{"compound": "HgAsSb", "space_group": "P3m1", "system": "(0001) plane strained biaxially by +1%", "method": "HSE06 hybrid DFT", "mean atomic volume [Å3/atom]": 26.5}
{"compound": "ordered Mg0.5Zn0.5S0.5Se0.5", "space_group": "P6_3mc", "method": "r2SCAN meta-GGA", "median of the energy distribution of optical transitions [eV]": 6.729}